Calculated properties

1. orthorhombic Mg$_{2}$La$_{3}$ScZr$_{2}$O$_{2}$ (Fmmm, no. 69): GGA-PBEsol speed of sound (shear waves, polycrystal) 2.734 km/s, elastic Debye temperature θ$_{D}$ 326.1 K
2. orthorhombic BaSrPdAg (Amm2, no. 38): HSE speed of sound (shear waves, polycrystal) 1.581 km/s, elastic Debye temperature θ$_{D}$ 164.9 K
3. cubic Cd$_{4}$SeO$_{3}$ (P$\bar{4}$3m, no. 215): PET-OMat-S (machine-learned potential) speed of sound (shear waves, polycrystal) 1.580 km/s, elastic Debye temperature θ$_{D}$ 197.4 K
4. monoclinic AlTlBiAsTe$_{4}$ (P2/m, no. 10): GGA-PBEsol speed of sound (shear waves, polycrystal) 1.872 km/s, elastic Debye temperature θ$_{D}$ 200.7 K